DFT results

* Hf4Lu2O11 (Cm, no. 8): G0W0 with the Bethe-Salpeter equation (from r2SCAN) (remark: estimated for the indirect exciton, with the direct one at 6.17 eV) calculated optical gap by G0W0 and the Bethe-Salpeter equation 5.94 eV
* KScS2 (R-3m): G0W0 with the Bethe-Salpeter equation (from r2SCAN) (remark: estimated for the indirect exciton, with the direct one at 3.88 eV) calculated optical gap by G0W0 and the Bethe-Salpeter equation 3.01 eV
* Na2TaNbO6 (R3): G0W0 with the Bethe-Salpeter equation (from r2SCAN) calculated optical gap by G0W0 and the Bethe-Salpeter equation 4.97 eV, energy of the lowest direct exciton by G0W0 and the Bethe-Salpeter equation 4.97 eV, calculated binding energy of the exciton that the optical gap counts 1.60 eV
* As2BeK4 (R-3m, no. 166): G0W0 with the Bethe-Salpeter equation (from r2SCAN) calculated optical gap by G0W0 and the Bethe-Salpeter equation 1.93 eV, energy of the lowest direct exciton by G0W0 and the Bethe-Salpeter equation 1.96 eV, calculated binding energy of the exciton that the optical gap counts 0.28 eV
* KVMoO6 (Pnma): G0W0 with the Bethe-Salpeter equation (from r2SCAN) calculated optical gap by G0W0 and the Bethe-Salpeter equation 3.49 eV, energy of the lowest direct exciton by G0W0 and the Bethe-Salpeter equation 3.49 eV, calculated binding energy of the exciton that the optical gap counts 1.18 eV
* KN7P4 (Pnma, no. 62): G0W0 with the Bethe-Salpeter equation (from r2SCAN) calculated optical gap by G0W0 and the Bethe-Salpeter equation 5.64 eV, energy of the lowest direct exciton by G0W0 and the Bethe-Salpeter equation 5.68 eV, calculated binding energy of the exciton that the optical gap counts 0.63 eV
* melilite-type Be2O7SiY2: G0W0 with the Bethe-Salpeter equation (from r2SCAN) calculated optical gap by G0W0 and the Bethe-Salpeter equation 7.20 eV, energy of the lowest direct exciton by G0W0 and the Bethe-Salpeter equation 7.23 eV, calculated binding energy of the exciton that the optical gap counts 0.81 eV
* wurtzite zinc sulfide (P6_3mc, no. 186): G0W0 with the Wannier-Mott model (from r2SCAN) (remark: with the Wannier-Mott model standing in for that equation) calculated optical gap by G0W0 and the Bethe-Salpeter equation 3.68 eV [experiment: band gap = 3.91 eV (2H, 2 K, gap at Gamma)]
* Ca2ZrSi4O12 (P21/m): G0W0 with the Bethe-Salpeter equation (from r2SCAN) (remark: estimated for the indirect exciton, with the direct one at 6.78 eV) calculated optical gap by G0W0 and the Bethe-Salpeter equation 6.59 eV
* Na3TaS4 (sodium tetrathiotantalate) (P-42_1c, no. 114): G0W0 with the Bethe-Salpeter equation (from r2SCAN) calculated optical gap by G0W0 and the Bethe-Salpeter equation 3.26 eV, energy of the lowest direct exciton by G0W0 and the Bethe-Salpeter equation 3.26 eV, calculated binding energy of the exciton that the optical gap counts 0.62 eV
* BaN9PSi5 (Cm, no. 8): G0W0 with the Bethe-Salpeter equation (from r2SCAN) (remark: estimated for the indirect exciton, with the direct one at 5.76 eV) calculated optical gap by G0W0 and the Bethe-Salpeter equation 5.49 eV
* BaO6SnSrZr (F-43m, no. 216): G0W0 with the Bethe-Salpeter equation (from r2SCAN) (remark: only a floor, since the binding energy is only a ceiling) calculated optical gap by G0W0 and the Bethe-Salpeter equation 5.89 eV
* AsBaHMg (P3m1, no. 156): G0W0 with the Wannier-Mott model (from r2SCAN) (remark: with the Wannier-Mott model standing in for that equation, estimated for the indirect exciton, with the direct one at 3.25 eV) calculated optical gap by G0W0 and the Bethe-Salpeter equation 2.86 eV
* ν-dysprosium borate: G0W0 with the Bethe-Salpeter equation (from r2SCAN) (remark: 4f levels left out) calculated optical gap by G0W0 and the Bethe-Salpeter equation 7.42 eV, energy of the lowest direct exciton by G0W0 and the Bethe-Salpeter equation 7.42 eV, calculated binding energy of the exciton that the optical gap counts 0.85 eV
* LiPF6 (R-3): G0W0 with the Bethe-Salpeter equation (from r2SCAN) calculated optical gap by G0W0 and the Bethe-Salpeter equation 11.53 eV, energy of the lowest direct exciton by G0W0 and the Bethe-Salpeter equation 11.53 eV, calculated binding energy of the exciton that the optical gap counts 2.72 eV
* InLu2N3 (P-3m1, no. 164): G0W0 with the Wannier-Mott model (from r2SCAN) (remark: with the Wannier-Mott model standing in for that equation, estimated for the indirect exciton, with the direct one at 3.05 eV) calculated optical gap by G0W0 and the Bethe-Salpeter equation 2.15 eV
* Cs3O3PS (P2_1/m, no. 11): G0W0 with the Bethe-Salpeter equation (from r2SCAN) calculated optical gap by G0W0 and the Bethe-Salpeter equation 5.38 eV, energy of the lowest direct exciton by G0W0 and the Bethe-Salpeter equation 5.38 eV, calculated binding energy of the exciton that the optical gap counts 0.91 eV
* vacancy-ordered double perovskite rubidium hexachlorozirconate (Fm-3m, no. 225): G0W0 with the Bethe-Salpeter equation (from r2SCAN) calculated optical gap by G0W0 and the Bethe-Salpeter equation 4.62 eV, energy of the lowest direct exciton by G0W0 and the Bethe-Salpeter equation 4.62 eV, calculated binding energy of the exciton that the optical gap counts 1.92 eV
* SrCaSiO4 (P21/c): G0W0 with the Bethe-Salpeter equation (from r2SCAN) calculated optical gap by G0W0 and the Bethe-Salpeter equation 6.95 eV, energy of the lowest direct exciton by G0W0 and the Bethe-Salpeter equation 6.95 eV, calculated binding energy of the exciton that the optical gap counts 0.62 eV
* O23S6Sc4 (P1, no. 1): G0W0 with the Bethe-Salpeter equation (from r2SCAN) calculated optical gap by G0W0 and the Bethe-Salpeter equation 5.89 eV, energy of the lowest direct exciton by G0W0 and the Bethe-Salpeter equation 5.89 eV, calculated binding energy of the exciton that the optical gap counts 1.58 eV
* K3Tb(PO4)2 (P21/m): G0W0 with the Bethe-Salpeter equation (from r2SCAN) (remark: 4f levels left out) calculated optical gap by G0W0 and the Bethe-Salpeter equation 7.61 eV, energy of the lowest direct exciton by G0W0 and the Bethe-Salpeter equation 7.67 eV, calculated binding energy of the exciton that the optical gap counts 0.94 eV
* Al2LuO6Y (P2_1/m, no. 11): G0W0 with the Bethe-Salpeter equation (from r2SCAN) calculated optical gap by G0W0 and the Bethe-Salpeter equation 7.83 eV, energy of the lowest direct exciton by G0W0 and the Bethe-Salpeter equation 7.88 eV, calculated binding energy of the exciton that the optical gap counts 0.86 eV
* Ba2ZnB6O12 (R-3): G0W0 with the Bethe-Salpeter equation (from r2SCAN) (remark: estimated for the indirect exciton, with the direct one at 7.22 eV) calculated optical gap by G0W0 and the Bethe-Salpeter equation 6.64 eV
* KLaMgMoO6 (P2_1/m, no. 11): G0W0 with the Bethe-Salpeter equation (from r2SCAN) (remark: estimated for the indirect exciton, with the direct one at 3.21 eV) calculated optical gap by G0W0 and the Bethe-Salpeter equation 3.13 eV
* BrLiO3 (Pnma, no. 62): G0W0 with the Bethe-Salpeter equation (from r2SCAN) (remark: estimated for the indirect exciton, with the direct one at 5.47 eV) calculated optical gap by G0W0 and the Bethe-Salpeter equation 5.32 eV
* BeF4KLi (P6_3, no. 173): G0W0 with the Bethe-Salpeter equation (from r2SCAN) calculated optical gap by G0W0 and the Bethe-Salpeter equation 10.17 eV, energy of the lowest direct exciton by G0W0 and the Bethe-Salpeter equation 10.25 eV, calculated binding energy of the exciton that the optical gap counts 2.00 eV
* Ba2SrCl6 (Immm): G0W0 with the Bethe-Salpeter equation (from r2SCAN) (remark: estimated for the indirect exciton, with the direct one at 7.40 eV) calculated optical gap by G0W0 and the Bethe-Salpeter equation 7.28 eV
* KMgCl3 (Pnma): G0W0 with the Bethe-Salpeter equation (from r2SCAN) calculated optical gap by G0W0 and the Bethe-Salpeter equation 7.39 eV, energy of the lowest direct exciton by G0W0 and the Bethe-Salpeter equation 7.39 eV, calculated binding energy of the exciton that the optical gap counts 0.80 eV
* CaAlB3O7 (Cmme): G0W0 with the Bethe-Salpeter equation (from r2SCAN) calculated optical gap by G0W0 and the Bethe-Salpeter equation 8.01 eV, energy of the lowest direct exciton by G0W0 and the Bethe-Salpeter equation 8.01 eV, calculated binding energy of the exciton that the optical gap counts 0.79 eV
* C2PtRb2 (P-3m1, no. 164): G0W0 with the Wannier-Mott model (from r2SCAN) (remark: with the Wannier-Mott model standing in for that equation) calculated optical gap by G0W0 and the Bethe-Salpeter equation 1.94 eV
* K2S11Si5 (P1, no. 1): G0W0 with the Bethe-Salpeter equation (from r2SCAN) calculated optical gap by G0W0 and the Bethe-Salpeter equation 3.83 eV, energy of the lowest direct exciton by G0W0 and the Bethe-Salpeter equation 3.84 eV, calculated binding energy of the exciton that the optical gap counts 0.44 eV
* Ca2SnCl6 (R-3): G0W0 with the Bethe-Salpeter equation (from r2SCAN) calculated optical gap by G0W0 and the Bethe-Salpeter equation 4.81 eV, energy of the lowest direct exciton by G0W0 and the Bethe-Salpeter equation 4.81 eV, calculated binding energy of the exciton that the optical gap counts 1.12 eV